Calculations on a Si dangling bond backed by two O and one Si near the SiO₂/Si(110) interface (1.4 Å into the amorphous SiO2 from interface 1, total charge 0, reaction: Si-H + HCl → Si-Cl + H2) with HSE06 + transition-state theory with a kT/h prefactor (remark: one path at one site in one model; the products have a lower arrangement; not checked against measurements) yield a log10 of the backward rate constant in s⁻¹, including ZPE correction, at 125 °C of -7.2 and a log10 of the backward rate constant in s⁻¹, including ZPE correction, at 400 °C of 1.3.
Calculations on an O vacancy near the interface of orthorhombic Hf0.5Zr0.5O2(100) on amorphous SiO2 (1.8 Å into the amorphous SiO2 from interface 1, total charge 0, reaction: Si-Si + HF → Si-F + H-Si) with RPBE + transition-state theory with a kT/h prefactor (remark: one path at one site in one model; an end point may not be fully relaxed; may include a change elsewhere in the stack; the path dips below its end; the products have a lower arrangement; not checked against measurements) yield a log10 of the backward rate constant in s⁻¹, including ZPE correction, at 125 °C of -1.0 and a log10 of the backward rate constant in s⁻¹, including ZPE correction, at 400 °C of 4.9.
Calculations on V_O near the GeO₂/Ge(001) interface (1.9 Å into the amorphous GeO2 from interface 1, total charge +1, reaction: Ge-H-Ge → Ge-Ge + H on a nearby anion) with r2SCAN + transition-state theory with a kT/h prefactor (remark: one path at one site in one model; the products have a lower arrangement; not checked against measurements) yield a log10 of the backward rate constant in s⁻¹, including ZPE correction, at 125 °C of -14.4 and a log10 of the backward rate constant in s⁻¹, including ZPE correction, at 400 °C of -3.0.
Calculations on a Ge dangling-bond defect (three Si nearest neighbors) near the interface of SiO₂ with (001)-oriented relaxed Si₀.₇₅Ge₀.₂₅ (0.5 Å into the Si0.75Ge0.25 from interface 2, total charge 0, reaction: Ge• + HF → Ge-F + H) with HSE06 + transition-state theory with a kT/h prefactor (remark: one path at one site in one model; the released atom ends up bonded, not free; the products have a lower arrangement; not checked against measurements) yield a log10 of the backward rate constant in s⁻¹, including ZPE correction, at 125 °C of -2.6 and a log10 of the backward rate constant in s⁻¹, including ZPE correction, at 400 °C of 4.0.
Calculations on a Si dangling bond (backed by three O) near the interface of SiO2 on Si0.5Ge0.5(001) strained to Si (3.6 Å into the amorphous SiO2 from interface 2, total charge 0, reaction: Si-H + H′2 → Si-H′ + HH′) with r2SCAN+rVV10 + transition-state theory with a kT/h prefactor (remark: one path at one site in one model; an end point may not be fully relaxed; the path dips below its end; the same calculation in HSE06 missed its lab check) yield a log10 of the backward rate constant in s⁻¹, including ZPE correction, at 125 °C of -19.7 and a log10 of the backward rate constant in s⁻¹, including ZPE correction, at 400 °C of -6.2.
With HSE06 + transition-state theory with a kT/h prefactor, we obtain for a Si dangling bond (back-bonded to two Ge and one Si) near the HfO₂/SiO₂/Si₀.₇₅Ge₀.₂₅(001) interface with Si₀.₇₅Ge₀.₂₅ strained to Si (0.6 Å into the Si0.75Ge0.25 from interface 4, the lower (001) face of Si0.75Ge0.25 against SiO2, total charge -1, reaction: Si-H → bare Si + H in a nearby bond) (remark: one path at one site in one model; the bonds that change differ from those named; this method missed its lab check) a log10 of the backward rate constant in s⁻¹, including ZPE correction, at 125 °C of 8.2 and a log10 of the backward rate constant in s⁻¹, including ZPE correction, at 400 °C of 10.3.
With HSE06 + transition-state theory with a kT/h prefactor, we obtain for a regular As-As bond near the interface of Al2O3 on As-terminated GaAs(001) (1.5 Å into the GaAs from interface 2, the lower As-terminated (001) face of GaAs against Al2O3, total charge +1, reaction: among the atoms of As-H-As, a step that breaks As-H, As-As and O-Al and forms As-As, As-Al and O-H) (remark: one path at one site in one model; a more direct path may be much lower; an end point may not be fully relaxed; more than one step, with one saddle converged; the products have a lower arrangement; not checked against measurements) a log10 of the backward rate constant in s⁻¹, including ZPE correction, at 125 °C of 8.3 and a log10 of the backward rate constant in s⁻¹, including ZPE correction, at 400 °C of 10.4.
Calculations on near-interfacial oxygen vacancy in the Al₂O₃/Al₀.₂₅Ga₀.₇₅N(0001) system (2.7 Å into the amorphous Al2O3 from interface 1, the Ga face, (0001), of Al0.25Ga0.75N against Al2O3, total charge +2, reaction: H in the O vacancy + H on a nearby anion → the vacancy + H2) with HISS + transition-state theory with a kT/h prefactor (remark: one path at one site in one model; the products have a lower arrangement; not checked against measurements) yield a log10 of the backward rate constant in s⁻¹, including ZPE correction, at 125 °C of 5.7 and a log10 of the backward rate constant in s⁻¹, including ZPE correction, at 400 °C of 8.9.
With HISS + transition-state theory with a kT/h prefactor, we obtain for a Ga dangling bond (back-bonds to two As and one O) near Al₂O₃ on In₀.₅Ga₀.₅As(001) with a cation-terminated surface (0.5 Å into the In0.5Ga0.5As from interface 1, the upper cation-terminated (001) face of In0.5Ga0.5As against Al2O3, total charge 0, reaction: among the atoms of Ga• + NH3, a step that breaks N-H and forms Ga-H and Al-O) (remark: one path at one site in one model; a more direct path may be much lower; an end point may not be fully relaxed; the path dips below its end; the products have a lower arrangement; not checked against measurements) a log10 of the backward rate constant in s⁻¹, including ZPE correction, at 125 °C of 9.4 and a log10 of the backward rate constant in s⁻¹, including ZPE correction, at 400 °C of 11.0.
Calculations on a C dangling bond (backed by three Si) near the interface of Al2O3 on 4H-SiC(0001) (0.9 Å into the 4H-SiC from interface 2, the C face, (000-1), of 4H-SiC against Al2O3, total charge +1, reaction: C-H → bare C + H in a nearby bond) with HSE06 + transition-state theory with a kT/h prefactor (remark: one path at one site in one model; the bonds that change differ from those named; this method missed its lab check) yield a log10 of the backward rate constant in s⁻¹, including ZPE correction, at 125 °C of -18.4 and a log10 of the backward rate constant in s⁻¹, including ZPE correction, at 400 °C of -5.4.
Calculations on an O vacancy near the interface of amorphous La2O3 on amorphous SiO2 (1.2 Å into the amorphous SiO2 from interface 1, total charge 0, reaction: Si-Si + H2O → Si-OH + H-Si) with r2SCAN + transition-state theory with a kT/h prefactor (remark: one path at one site in one model; a route with other bond changes is lower; not checked against measurements) yield a log10 of the backward rate constant in s⁻¹, including ZPE correction, at 125 °C of -25.5 and a log10 of the backward rate constant in s⁻¹, including ZPE correction, at 400 °C of -9.6.
Calculations on a regular Ga-O bond near the interface of Al2SiO5 on GaN(0001) (0.1 Å into the amorphous Al2SiO5 from interface 1, the Ga face, (0001), of GaN against Al2SiO5, total charge 0, reaction: Ga-O + H2 → Ga-H + H-O) with r2SCAN + transition-state theory with a kT/h prefactor (remark: one path at one site in one model; the products have a lower arrangement; not checked against measurements) yield a log10 of the backward rate constant in s⁻¹, including ZPE correction, at 125 °C of 10.5 and a log10 of the backward rate constant in s⁻¹, including ZPE correction, at 400 °C of 11.7.
Calculations on an O vacancy near the a-Al₂O₃/ZnO(11-20) interface (2.3 Å into the ZnO from interface 1, total charge 0, reaction: the O vacancy + H2 → 2 H on its cations) with r2SCAN + transition-state theory with a kT/h prefactor (remark: one path at one site in one model; more than one step, with one saddle converged; not checked against measurements) yield a log10 of the backward rate constant in s⁻¹, including ZPE correction, at 125 °C of -3.7 and a log10 of the backward rate constant in s⁻¹, including ZPE correction, at 400 °C of 3.3.